Simulation summary

| Crystal | Space group | Functional | Result |
|---|---|---|---|
| InScBa2Se5 | Cmc21 | r2SCAN+rVV10 | Se 4p orbital occupancy per atom 5.0; centre of gravity of the occupied Se 4p states with respect to the top of the valence band -1.71 eV |
| IrLaBN | P4/nmm | r2SCAN | La 5d orbital occupancy per atom 1.6; DOS-weighted average of E − EF over occupied La 5d states -3.39 eV; La 4f orbital occupancy per atom 0.2; DOS-weighted average of E − EF over occupied La 4f states -2.64 eV; Ir 5d orbital occupancy per atom 7.9; DOS-weighted average of E − EF over occupied Ir 5d states -3.20 eV |
| FeLi6Br6Cl2 | I4/mmm | r2SCAN+U | Fe 3d orbital occupancy per atom 6.2; centre of gravity of the occupied Fe 3d states with respect to the top of the valence band -3.41 eV; Br 4p orbital occupancy per atom 5.7; centre of gravity of the occupied Br 4p states with respect to the top of the valence band -1.97 eV; Cl 3p orbital occupancy per atom 5.8; centre of gravity of the occupied Cl 3p states with respect to the top of the valence band -2.11 eV |
| Cs2MoI2Cl4 | I4/mmm | r2SCAN+U+rVV10 | Cl 3p orbital occupancy per atom 5.5; centre of gravity of the occupied Cl 3p states with respect to the top of the valence band -2.64 eV |